[r²SCAN+rVV10] TlAsO₂ (Cc): effective mass of holes at 29° to the ab-plane normal = 2.4 m_0, hole effective mass at 11° from [101̄] = 3.2 m_0, m*_h,b = 3.3 m_0